Formula & System & Functional & Quadrupole coupling eQVzz/h of ²⁷Al [MHz] & Net spin on the atom (in its Voronoi cell) [electrons] \\
\hline
alpha-aluminum(III) oxide & Ruᵢ, charge +3, spin 1/2, about C1 symmetry, nucleus: Al with 6 O at 1.85 to 1.92 Å and 1 Ru at 2.26 Å, part of the defect, 2.26 Å from the atom with the most spin & DD-PBE0 on HSE06 geometries & -4.31 & -0.002 \\
AlN (aluminium nitride) & Be_Al–Y_Al, charge 0, spin 1/2, about C1 symmetry, nucleus: Al with 4 N at 1.84 to 1.94 Å, 1.94 Å from the atom with the most spin & DD-PBE0 on HSE06 geometries & 7.94 & 0.000 \\